Calculated properties

4H-SiC (P63mc), interstitial O, 4H polytype, neutral, 1e20 defects/cm³, averaged over directions by r2SCAN + T-matrix and Boltzmann transport (remark: this method missed its lab check; rough, as an atom is too loosely held to be harmonic; its structure depends on the supercell's size) → lattice thermal conductivity at 300 K (with only the defect's force-constant change, as if it had no mass) 278 W/(m K)